| Compound | Space group | Functional | Result |
|---|---|---|---|
| orthorhombic C5H3NI2 | Fmm2 | HSE | theoretical bandgap 3.9 eV |
| monoclinic MoO3 | Pc | r²SCAN+rVV10 | C44 19.9 GPa; C55 45.9 GPa; C66 51.6 GPa; C15 3.7 GPa; C25 -1.2 GPa; C35 0.0 GPa |
| triclinic C30H22N2S6 | P-1 | r²SCAN+rVV10 shifted to the HSE06 gap | n (λ = 589 nm, E at 38° to b) 1.59; refractive index at 589 nm in a direction 54° from the a axis 2.44; n(589 nm) at 50° from c 2.60 |
| cubic BiKRbCs | F-43m | r²SCAN+rVV10 | DOS effective mass m_d* of the conduction band 0.13 m_0; effective density of states at the conduction band edge at 300 K 1.2e+18 cm^-3; energy difference between the first and second conduction bands 1.20 eV; hole effective mass 1.1 m_0; density-of-states mass m_d* for holes 9.0 m_0; effective density of states in the valence band at 300 K 6.8e+20 cm^-3 |